Computed values

## amorphous InGaZnO<sub>4</sub>, Zn atom (bonded to 4 O; 3.99 Å from the defect) at interstitial H (charge +1; as a hydroxyl; nearest metals Ga at 2.5 Å, In at 2.6 Å, In at 2.7 Å, In at 2.9 Å and Ga at 2.9 Å)
DFT (r2SCAN) results
remark: not checked against measurements; a learned potential made the glass; includes a lasting rearrangement of the glass; without the cell's charged background, about 0.2 eV higher per unit of positive charge; with the core hole its sign may differ
initial-state Zn 1s binding-energy shift (relative to its element's mean in the defect-free film): -0.41 eV
initial-state Zn 1s binding-energy shift (relative to the same atom without the defect): 0.01 eV